According to r2SCAN+rVV10 shifted to the HSE06 gap, Cu$_2$CdGeTe$_3$S [Cm] has a refractive index in the long-wavelength limit of 3.33, an electronic contribution to the dielectric constant of 11.1, a real refractive index (589 nm) of 3.35, a Δn (long-wavelength limit) of 0.245, a refractive-index anisotropy at 589 nm of 0.282 and a direct-transition absorption onset at α = 1 × 10⁴ cm⁻¹ of 0.94 eV.